Computed values

Crystal	Space group	System	Theory	Result
triclinic ZrCaSiGeO7	#1	-2.4% isotropic strain within the (001) plane	HSE06	first-shell Ca bond distance (max.) 2.643 Å; relative change in the (001) interplanar spacing 1.999 %
cinnabar (HgS)	P3221	-1.5% biaxial strain in the (11-20) plane	r²SCAN+D3(BJ)	energy relative to the unstrained structure 1.941 meV atom⁻¹; half-trace of the in-plane stress tensor (compression negative) -0.836 GPa
trigonal CoMoW	#156	-	PBEsol	net spin moment 0.3 μB per atom
tetragonal Cu9Mn2Sb	#123	-	PBEsol	theoretical density 8.774 g cm⁻³; average nearest-neighbour interatomic distance 2.557 Å; lattice parameter a 3.756 Å; lattice parameter c 10.78 Å; mean bond length between the Cu site and its 12 nearest neighbours 2.619 Å
orthorhombic CN2OTe2	#19	-	PBEsol+D3(BJ)	theoretical E_g (direct) 0.690 eV
triclinic C6H6AlIO2	#2	at 1 GPa	HSE06+D3	lattice parameter a 5.170 Å; unit cell dimension b 7.633 Å; lattice parameter c 9.752 Å; theoretical density 2.381 g cm⁻³; average nearest-neighbour interatomic distance 1.200 Å; smallest first-neighbour distance of aluminum 1.705 Å
rhombohedral Sn3In2Ag3	#166	-	MACE-MPA-0 (machine-learned potential)	Hill-averaged shear modulus G_H 9.02 GPa; Hill Young's modulus E_H 25.46 GPa; elastic modulus C11 54.26 GPa; elastic modulus C12 38.72 GPa; elastic modulus C13 46.94 GPa; elastic modulus C33 68.03 GPa
tetragonal SnZrSi2O8	#82	+1.5% isotropic strain within the (001) plane	r2SCAN	conduction-band effective mass 0.52 m0